Computed values

solid C12H27B (SMILES CC(C)(C)B(C(C)(C)C)C(C)(C)C), molecular crystal, space group P63 by rev-vdW-DF2 -> mean B-C bond length 1.628 Å, shortest intermolecular H-H contact 2.32 Å, shortest intermolecular C-H contact 2.96 Å, shortest intermolecular C-C contact 3.64 Å
amorphous In-Ga-Zn oxide (In:Ga:Zn = 1:3:6), O atom (bonded to 1 In and 3 Zn; 2.68 Å from the defect) at interstitial H (charge -1; as H on metal; nearest metals Ga at 1.6 Å, Zn at 1.9 Å, Zn at 2.6 Å, Ga at 2.7 Å and Ga at 3.1 Å) by r²SCAN (remark: such values missed their lab check; a learned potential made the glass; usually not the lowest form at this charge) -> quadrupole coupling C_Q of ¹⁷O 2.39 MHz, field-gradient asymmetry η 0.78
the gas-phase reaction AlCl2(NSi2H6) → AlCl2 + NSi2H6, NSi2H6: disilylamido by CCSD(T)//PBE0-D3(BJ) (remark: not checked against measurements) -> bond dissociation enthalpy at 298 K 473.7 kJ/mol
carbon substituting for sulfur in a free-standing black-phosphorus-like puckered GeS monolayer by HSE06 (remark: such sites, shapes and spins missed their lab check) -> net spin moment (charge -2) 0.0 μB, distance from the C atom to its nearest neighbour, Ge (charge -2) 1.93 Å, Bader charge of the C atom (charge -2) -1.60 e